First-principles data

fluorine-terminated alpha-Al2O3(0001) with 15.3 bridging fluorine atoms per square nanometer, surface Al atom (bonded to 3 O and 2 F; 1.2 Å below the adsorbate-free surface's top heavy atom) beside reacted SiH2 (turned into FH2Si (with F from the slab, on Al)), areal coverage of 0.73 per square nanometer by PBEsol ΔSCF on r2SCAN+rVV10 geometries (remark: its lab check passed, but had no case like this; other products may be lower) → core-level Al 2p3/2 binding-energy shift (relative to the substrate's own line) 0.30 eV